Computed values

PBEsol on r2SCAN+rVV10 geometries run on m-Hf0.5Zr0.5O2 (111) slab in vacuum (P21/c, 6 cation layers), Hf and Zr in alternate planes, bare, doped with 1 Ge for Hf per 49 Å² cell, dopants in the middle layers (remark: not checked against measurements) finished: solution energy E_sol of Ge from rutile-type GeO2, with release of monoclinic HfO2 = 1.031 eV per Ge, absolute change on doping in the vacuum-level difference between the two faces = 0.19 eV